crystal	functional	specific interface energy γ<sub>i</sub> [J m-2]
HfNi2Si2 on Ge(111)	r²SCAN	1.11
RhSn<sub>2</sub>/InP(001) Schottky contact	r²SCAN	0.73
CrB/ZnTe(110) Schottky contact	r²SCAN	2.34
Mg on F-terminated diamond(001)	r²SCAN	-3.20
YH<sub>2</sub>/AlGaN<sub>2</sub>(0001) Schottky contact	r²SCAN	0.16
ZrRuSi/F-terminated diamond(111) Schottky contact	r²SCAN	-4.05
PdGa<sub>5</sub>/Ge(110) Schottky contact	r²SCAN	0.56
Sc3RuC4 on AlGaN2(0001)	r²SCAN	-0.04
IrSi/Si(110) Schottky contact	r²SCAN	1.16
MoSi<sub>2</sub>/Si(111) Schottky contact, with interfacial Be	r²SCAN	1.73
MgEr/O-terminated diamond(001) Schottky contact	r²SCAN	-7.78
NbPt2 on GaN(0001)	r²SCAN	1.44
TiPt<sub>8</sub>/Ga<sub>2</sub>AsSb(001) Schottky contact	r²SCAN	-0.17
ZrRuSi on 3C-SiC(001)	r²SCAN	2.14
LaPt2 on GaN(0001)	r²SCAN	1.35
PtZn on Ge(001)	r²SCAN	0.80
TiAl<sub>2</sub>/c-BN(001) Schottky contact	r²SCAN	2.43
Zr<sub>3</sub>Au/O-terminated diamond(001) Schottky contact	r²SCAN	-4.28
FeB<sub>4</sub>/AlGaN<sub>2</sub>(0001) Schottky contact	r²SCAN	1.65
ZrC/F-terminated diamond(111) Schottky contact	r²SCAN	-4.31
TiAl3 on CdTe(110)	r²SCAN	0.72
Hf5Sn3 on Si(001)	r²SCAN	0.29
Mo on O-terminated diamond(001)	r²SCAN	-1.77
ZrSi/Si(110) Schottky contact, with interfacial Mo	r²SCAN	1.21